DFT results

Compound & Space group & System & Functional & Result & lab value \\
\hline
xenotime yttrium phosphate & - & - & r2SCAN & density 4.25 g cm⁻³; E$_{hull}$ (compound itself excluded from the hull) -193 meV/atom; cohesive energy 6.45 eV/atom & density 4.307 g/cm³ (xenotime, 298 K) \\
HfGeSe & #129 & - & PBEsol & density 9.98 g cm⁻³; E$_{hull}$ (compound itself excluded from the hull) -77 meV/atom; N(E$_{F}$) 0.14 per eV per atom & density 9.8 g/cm³ (tetragonal, X-ray density from lattice parameters) \\
LaOsGe3 & I4mm & - & r2SCAN & density 9.01 g cm⁻³; E$_{hull}$ (compound itself excluded from the hull) -61 meV/atom; cohesive energy 5.30 eV/atom; N(E$_{F}$) 0.38 per eV per atom & - \\
Ca$_{4}$Sb$_{2}$O$_{9}$ & #165 & - & r2SCAN & density 4.46 g cm⁻³; E$_{hull}$ (compound itself excluded from the hull) 17 meV/atom; cohesive energy 5.17 eV/atom & - \\
La$_{3}$YCu$_{28}$O$_{48}$ & #202 & - & r²SCAN+U & density 6.55 g cm⁻³; E$_{hull}$ (compound itself excluded from the hull) 88 meV/atom & - \\
δ-hafnium nitride & - & - & r²SCAN+rVV10 & density 13.89 g cm⁻³; E$_{hull}$ (compound itself excluded from the hull) 38 meV/atom; cohesive energy 7.71 eV/atom; N(E$_{F}$) 0.30 per eV per atom & density 13.7 g/cm³, cohesive energy 371 kcal/mol, or 8.04 eV per atom \\
Hf$_{3}$N & #194 & - & r2SCAN & density 13.25 g cm⁻³; cohesive energy 6.94 eV/atom; N(E$_{F}$) 0.805 per eV per atom & - \\
Cu6Ge & R-3m & - & r2SCAN & density 8.97 g cm⁻³; E$_{hull}$ (compound itself excluded from the hull) 35 meV/atom; cohesive energy 3.86 eV/atom; N(E$_{F}$) 0.27 per eV per atom & - \\
CaNiGa$_{4}$ & #63 & - & LDA & density 6.46 g cm⁻³; E$_{hull}$ (compound itself excluded from the hull) 12 meV/atom; N(E$_{F}$) 0.32 per eV per atom & - \\
Rb2NaAu2 & C2/c & - & r2SCAN & density 5.54 g cm⁻³; E$_{hull}$ (compound itself excluded from the hull) 22 meV/atom; cohesive energy 2.15 eV/atom; N(E$_{F}$) 0.31 per eV per atom & - \\
Y$_{4}$TiSi$_{2}$O$_{9}$F$_{6}$ & #63 & - & r²SCAN+rVV10 & density 4.33 g cm⁻³; E$_{hull}$ (compound itself excluded from the hull) -9 meV/atom; cohesive energy 6.76 eV/atom & - \\
MgTi4Co5 & P4/mmm & - & r2SCAN & density 6.31 g cm⁻³; E$_{hull}$ (compound itself excluded from the hull) 11 meV/atom; cohesive energy 4.71 eV/atom; N(E$_{F}$) 0.45 per eV per atom & - \\
Tb2MgIr2 & C2/c & - & r2SCAN & density 11.37 g cm⁻³; E$_{hull}$ (compound itself excluded from the hull) 27 meV/atom; N(E$_{F}$) 0.35 per eV per atom & - \\
Nb$_{3}$Rh & #223 & - & r2SCAN & density 9.29 g cm⁻³; E$_{hull}$ (compound itself excluded from the hull) -28 meV/atom; cohesive energy 6.50 eV/atom; N(E$_{F}$) 0.56 per eV per atom & - \\
defect chalcopyrite cadmium gallium selenide & #82 & - & r2SCAN & density 5.16 g cm⁻³; E$_{hull}$ (compound itself excluded from the hull) -19 meV/atom; cohesive energy 3.16 eV/atom & density 5.32 g/cm³ (defect chalcopyrite) \\
In$_{2}$Ir$_{2}$O$_{7}$ & #227 & - & r²SCAN+rVV10 & density 9.71 g cm⁻³; E$_{hull}$ (compound itself excluded from the hull) 38 meV/atom; cohesive energy 5.04 eV/atom; N(E$_{F}$) 0.37 per eV per atom & - \\
calcium orthostannate & #55 & - & r2SCAN & density 4.79 g cm⁻³; E$_{hull}$ (compound itself excluded from the hull) -26 meV/atom; cohesive energy 5.42 eV/atom & - \\
ScInSn & #63 & - & r²SCAN+rVV10 & density 6.74 g cm⁻³; E$_{hull}$ (compound itself excluded from the hull) 12 meV/atom; cohesive energy 3.95 eV/atom; N(E$_{F}$) 0.54 per eV per atom & - \\
ordered ZnTe$_{0.25}$Se$_{0.75}$ & #160 & - & r²SCAN+rVV10 & density 5.45 g cm⁻³; E$_{hull}$ (compound itself excluded from the hull) 23 meV/atom; cohesive energy 2.88 eV/atom & - \\
V64RhAl31C32 & P-6m2 & - & PBEsol & density 5.09 g cm⁻³; E$_{hull}$ (compound itself excluded from the hull) 9 meV/atom; N(E$_{F}$) 0.59 per eV per atom & - \\
ordered In$_{1.75}$Ga$_{0.25}$V$_{2}$O$_{7}$ & #5 & - & r²SCAN+U & density 4.97 g cm⁻³; E$_{hull}$ (compound itself excluded from the hull) 34 meV/atom & - \\
AlZr4Se8 & F-43m & - & r2SCAN & density 5.33 g cm⁻³; E$_{hull}$ (compound itself excluded from the hull) 25 meV/atom; cohesive energy 5.03 eV/atom; N(E$_{F}$) 0.38 per eV per atom & - \\
ordered Ta$_{0.5}$Nb$_{0.5}$W & #71 & - & r2SCAN & density 15.91 g cm⁻³; E$_{hull}$ (compound itself excluded from the hull) 39 meV/atom; cohesive energy 7.62 eV/atom; N(E$_{F}$) 0.74 per eV per atom & - \\
fcc La & Fm-3m & no spin & r²SCAN+rVV10 & density 6.43 g cm⁻³; cohesive energy 4.20 eV/atom; N(E$_{F}$) 1.888 per eV per atom & La (P63/mmc): cohesive energy 431 kJ/mol (atomisation enthalpy); La (β (fcc, A1), Fm-3m): density 6.19 g/cm³ (phase stable above 310 C) \\